Calculated properties

Crystal & Symmetry & Functional & Average volume per atom [Å3/atom] \\
\hline
Mg2SnS4 & Pnma & DFT (r2SCAN) & 21.9 \\
Sr2Cu(SeO3)3 & P-1 & DFT (r2SCAN) & 15.0 \\
orthorhombic MnFeP & Pnma & DFT (r2SCAN) & 11.6 \\
NiGeS & #29 & DFT (r2SCAN) & 14.8 \\
Cd4ZnSe5 & R3m & r2SCAN+rVV10 & 27.2 \\
double perovskite Ba2CaTeO6 & - & DFT (r2SCAN) & 14.9 \\
YB2C & #55 & DFT (r2SCAN) & 10.8 \\
Ag2MgMnO4 & P2/m & r2SCAN+U & 11.8 \\